Al$_{3}$In$_{2}$GaP$_{3}$As$_{3}$ [Cm] | revPBE+D3(BJ) | mixing energy relative to AlGaPAs and AlInPAs in the R3m structure -3.261 meV atom⁻¹